Q: What does DFT-PBEsol give for Cs2I2KNaO [Immm] (remark: without LO-TO splitting)?
A: The highest zone-center phonon frequency is 268 cm-1.